{"formula": "a-SiO2 with one OH per six Si and one extra In atom", "case": "+2 charge state, Fermi level at the middle of the gap, averaged over supercells using the most stable site in each", "xc": "r²SCAN+rVV10 on r²SCAN geometries", "remark": "not checked against measurements; the glass is a bond-switching model", "incorporation energy with respect to bulk In [eV]": 2.69, "E_sol (ref. free In atom) [eV]": 0.05}
{"formula": "Pt", "sg": "#225", "case": "B interstitial, minimum-energy position, 6 Pt around B, α-B (rhombohedral) as the B source", "xc": "r2SCAN meta-GGA", "remark": "this method missed its lab check on heats of solution; run without spin, though r2SCAN would give the crystal moments", "solution energy without ZPE correction [eV]": -0.34}
{"formula": "extra Sb atom in fluorosilicate glass (SiOF) with 7% F", "case": "+2 charge state, Fermi level at the middle of the gap, averaged over supercells using the most stable site in each", "xc": "PBEsol on r²SCAN geometries", "remark": "not checked against measurements; the glass is a bond-switching model", "incorporation energy with respect to bulk Sb [eV]": 4.94, "E_sol (ref. free Sb atom) [eV]": 1.84}
{"formula": "NbN", "sg": "#187", "case": "Co interstitial", "xc": "optB86b-vdW on r²SCAN geometries", "remark": "not checked against measurements", "E_sol(Co) vs. bulk Co [eV]": 5.75}